First-principles data

crystal & space group & case & method & remark & result \\
\hline
chalcopyrite As$_{2}$CdSi & I-42d & Sr substitutional on Cd, 1 in every 8 substituted & DFT-HSE06 & - & a-axis length 6.020 Å; lattice parameter c 10.83 Å; doped-site bond distance d$_{avg}$, averaged over the 4 nearest neighbours 2.879 Å; relative change in volume per atom 2.465 % \\
BO$_{3}$Tl$_{3}$ & P6$_{3}$/m & Zn substitutional on B, 1 in every 4 substituted & DFT-HSE06 & doubtful & total magnetic moment per cell 0.250 μ_B; largest atomic spin magnetic moment 0.025 μ_B \\
InTi$_{8}$ & I4/mmm & - & BEEF-vdW & - & mean density of states in a window of roughly ±0.4 eV centred on E$_{F}$ 1.315 states/eV per atom \\
AsPRh & P2$_{1}$ & (100) slab, 16.2 Å slab & DFT-r2SCAN & - & average nearest-neighbor distance 2.314 Å; slab thickness between the outermost nuclei 14.54 Å; minimum nearest-neighbour distance 2.239 Å \\